We ran r²SCAN+D3(BJ) on a nanosheet of tetradymite-type Sb<sub>2</sub>SeTe<sub>2</sub> (2-layer-thick film) and found that its ionization potential (IP) is 4.80 eV. When a sheet of WMoO6 [Pm] (1 layer) is calculated with r2SCAN meta-GGA (remark: doubtful), the ionization potential (IP) is 8.56 eV. We ran DFT (PBEsol) on a (010) slab of Zn<sub>2</sub>SO [No. 8] (film thickness 10.4 Å) and found that its ionization potential (IP) is 6.16 eV. We ran DFT (PBEsol) on a (100) slab of ordered In<sub>0.6</sub>Ga<sub>0.4</sub>Sb [No. 5] (film thickness 15.1 Å) and found that its ionization potential (IP) is 4.73 eV.